Computed values

Ni6B2As (Immm) / DFT (r2SCAN) / width of hyperbolic range: 0.00 eV / mean interband ε2 from 800 to 2500 nm: 47
La4PSeS2 (P2/m) / r2SCAN+rVV10 / width of hyperbolic range: 0.00 eV / mean interband ε2 from 800 to 2500 nm: 6.3
Ti2TaMo (Immm) / DFT (r2SCAN) / width of hyperbolic range: 0.00 eV / mean interband ε2 from 800 to 2500 nm: 45
Sc6Rh5Al (Immm) / DFT (r2SCAN) / width of hyperbolic range: 0.00 eV / mean interband ε2 from 800 to 2500 nm: 54
YMg2Ag3 (P4/mmm) / DFT (r2SCAN) / width of hyperbolic range: 0.00 eV / mean interband ε2 from 800 to 2500 nm: 32
RuRh5 (P4/mmm) / DFT (r2SCAN) / width of hyperbolic range: 0.00 eV / mean interband ε2 from 800 to 2500 nm: 79
Ti3NbPd (C2/m) / DFT (r2SCAN) / width of hyperbolic range: 0.00 eV / mean interband ε2 from 800 to 2500 nm: 59
Nb5Mo4Co (P4/mmm) / DFT (r2SCAN) / width of hyperbolic range: 0.00 eV / mean interband ε2 from 800 to 2500 nm: 55
LaGa5 (I4/mmm) / DFT (r2SCAN) / width of hyperbolic range: 0.00 eV / mean interband ε2 from 800 to 2500 nm: 51
VNi2Ru (P4/mmm) / DFT (r2SCAN) / width of hyperbolic range: 0.00 eV / mean interband ε2 from 800 to 2500 nm: 72
Ca6AuZn5 (Cmmm) / DFT (r2SCAN) / width of hyperbolic range: 0.00 eV / mean interband ε2 from 800 to 2500 nm: 14
YAuSi (Immm) / DFT (r2SCAN) / width of hyperbolic range: 0.00 eV / mean interband ε2 from 800 to 2500 nm: 24
Mg7In (I4/mmm) / DFT (r2SCAN) / width of hyperbolic range: 0.00 eV / mean interband ε2 from 800 to 2500 nm: 67
MgPt4ZnGa2 (R-3m) / DFT (r2SCAN) / width of hyperbolic range: 0.00 eV / mean interband ε2 from 800 to 2500 nm: 22
Sr6Au5Bi (Cmmm) / DFT (r2SCAN) / width of hyperbolic range: 0.00 eV / mean interband ε2 from 800 to 2500 nm: 21
Ca3Rh2Ag (P4/mmm) / DFT (r2SCAN) / width of hyperbolic range: 0.00 eV / mean interband ε2 from 800 to 2500 nm: 39
HfTaNb3 (Cmcm) / DFT (r2SCAN) / width of hyperbolic range: 0.00 eV / mean interband ε2 from 800 to 2500 nm: 38
Pt2AgIn2 (P4/mbm) / DFT (r2SCAN) / width of hyperbolic range: 0.00 eV / mean interband ε2 from 800 to 2500 nm: 21
Ba2Mg17 (R-3m) / DFT (r2SCAN) / width of hyperbolic range: 0.00 eV / mean interband ε2 from 800 to 2500 nm: 52
NiIr5Zn6 (Cmmm) / DFT (r2SCAN) / width of hyperbolic range: 0.00 eV / mean interband ε2 from 800 to 2500 nm: 22
Ca2LaNi4In2 (C2/m) / DFT (r2SCAN) / width of hyperbolic range: 0.00 eV / mean interband ε2 from 800 to 2500 nm: 31
Ca4CuAg (C2/c) / DFT (r2SCAN) / width of hyperbolic range: 0.00 eV / mean interband ε2 from 800 to 2500 nm: 34
Y2Ga4Al3 (Cmce) / DFT (r2SCAN) / width of hyperbolic range: 0.00 eV / mean interband ε2 from 800 to 2500 nm: 56
Ti2Ta3W2 (C2/m) / DFT (r2SCAN) / width of hyperbolic range: 0.00 eV / mean interband ε2 from 800 to 2500 nm: 46
ordered LaGa2.5Al0.5 (Amm2) / DFT (r2SCAN) / width of hyperbolic range: 0.00 eV / mean interband ε2 from 800 to 2500 nm: 40
Sc3Pd2Cu (P-3m1) / DFT (r2SCAN) / width of hyperbolic range: 0.00 eV / mean interband ε2 from 800 to 2500 nm: 13
Mg2Rh4Pt2B (I4/mmm) / DFT (r2SCAN) / width of hyperbolic range: 0.00 eV / mean interband ε2 from 800 to 2500 nm: 55
SrPdPtIn (R3m) / DFT (r2SCAN) / width of hyperbolic range: 0.00 eV / mean interband ε2 from 800 to 2500 nm: 24
Ta5Nb4Al (C2/m) / DFT (r2SCAN) / width of hyperbolic range: 0.00 eV / mean interband ε2 from 800 to 2500 nm: 73
LaYRh4In2 (P-6m2) / DFT (r2SCAN) / width of hyperbolic range: 0.00 eV / mean interband ε2 from 800 to 2500 nm: 43
Ca2Rh3Si (P63/mmc) / DFT (r2SCAN) / width of hyperbolic range: 0.00 eV / mean interband ε2 from 800 to 2500 nm: 43
Sc6Rh5In (Immm) / DFT (r2SCAN) / width of hyperbolic range: 0.00 eV / mean interband ε2 from 800 to 2500 nm: 40